crystal & space group & functional & remark & result \\
\hline
LiMgIn & #194 & r2SCAN & - & shear modulus 23 GPa; Young's modulus 58 GPa \\
Sr$_4$Ir$_6$O$_{19}$ & #197 & r2SCAN & - & density 7.53 g/cm³; energy above competing phases -16 meV/atom; cohesive energy 5.14 eV/atom; states at Fermi level 0.20 per eV per atom \\
MoSeS (10-17) & #160 & r2SCAN+D4 & may be polar & surface energy 0.75 J/m2 \\
MgGa$_2$S$_4$ & #164 & r2SCAN+rVV10 & - & lattice thermal conductivity along a at 300 K by the Boltzmann equation in r2SCAN 25.21 W/(m K); lattice thermal conductivity along b at 300 K by the Boltzmann equation in r2SCAN 25.21 W/(m K); lattice thermal conductivity along c at 300 K by the Boltzmann equation in r2SCAN 2.74 W/(m K); free path beyond which half of the heat is carried at 300 K by the Boltzmann equation in r2SCAN 68.3 nm; mean lattice thermal conductivity with one isotope of each element at 300 K by the Boltzmann equation in r2SCAN 18.24 W/(m K); share of the heat-carrying phonons' scattering that is by four-phonon collisions at 300 K by the Boltzmann equation in r2SCAN 6.9 % \\